DFT results

Calculations on an aluminum dopant on a germanium site (Al_Ge) in rhombohedral CsGeBr3 (space group R3m) (1 in 7) with DFT-LDA (remark: doubtful: it includes the strain energy of another functional's geometry) yield a substitution energy of -0.70 eV. Calculations on Br substituting for Te (next to 3 Pt) in PtPdTe4 (space group P-3m1) (1 in 16) with GGA-PBE (remark: doubtful: it includes the strain energy of another functional's geometry) yield a substitution energy of 0.39 eV. With GGA-PBEsol, we obtain for Au substituting for Zn in Mg4ZnO5 (space group R-3m) (1 in 4) a substitution energy of 4.78 eV. With r²SCAN, we obtain for B substituting for Si (next to 2 Ge and 2 Si) in Si2CGe (space group Pmm2) (1 in 16) a substitution energy of -0.68 eV. With rev-vdW-DF2, we obtain for a vanadium dopant on a molybdenum site in hexagonal TiMoTe4 (space group P-6m2) (1 in 4) a substitution energy of 0.02 eV. With PBE+D3(BJ), we obtain for a gallium dopant on a tin site (Ga_Sn) (site 3 of 3) in monoclinic Sn3PtSe8 (space group P2/m) (1 in 6) a substitution energy of 0.20 eV. With GGA-PBE, we obtain for a tungsten dopant on a niobium site (W_Nb) in orthorhombic Ca2BiNbO6 (space group Amm2) (1 in 4) a substitution energy of 2.95 eV. With r²SCAN, we obtain for a silicon dopant on a boron site (Si_B) (site 3 of 3) in trigonal AlBP2 (space group P3m1) (1 in 9) a substitution energy of 0.29 eV. Calculations on an antimony dopant on a selenium site (Sb_Se) (next to 3 Mo) in trigonal TaMoS2Se2 (space group P3m1) (1 in 8) with PET-OMat-S (machine-learned potential) (remark: doubtful: it includes the strain energy of another functional's geometry) yield a substitution energy of 1.49 eV. With GGA-PBE, we obtain for a tin dopant on a phosphorus site (Sn_P) in GaP (1 in 16) (remark: doubtful: it includes the strain energy of another functional's geometry) a substitution energy of 2.06 eV. Calculations on a sulfur dopant on an antimony site (S_Sb) in CuAu-I-type GaSb0.5As0.5 (1 in 8) with WC (remark: doubtful) yield a substitution energy of -0.39 eV. Calculations on a fluorine dopant on an oxygen site (F_O) (site 3 of 3) in rhombohedral ordered Mg0.6Zn0.4O (space group R-3m) (1 in 20) with GGA-PBEsol (remark: doubtful) yield a substitution energy of 1.18 eV. Calculations on a gallium dopant on a cadmium site (Ga_Cd) in tetragonal SrCd2PAs (space group P4mm) (1 in 12) with GGA-PBE (remark: doubtful: it includes the strain energy of another functional's geometry) yield a substitution energy of 0.49 eV. With GGA-PBE, we obtain for an arsenic dopant on a sulfur site (As_S) (6-fold site) in a sheet of GeBi2S2Te2 (1 in 8) (remark: doubtful: it includes the strain energy of another functional's geometry) a substitution energy of 1.12 eV. Calculations on a nitrogen dopant on an oxygen site (N_O) in cubic TiO (space group Pm-3m) (1 in 12) with GGA-PBE yield a substitution energy of 3.11 eV. Calculations on a boron dopant on a silicon site (B_Si) (site 3 of 6) in trigonal Si6Ge5Sn (space group P3m1) (1 in 18) with GGA-PBE (remark: doubtful: it includes the strain energy of another functional's geometry) yield a substitution energy of 0.74 eV.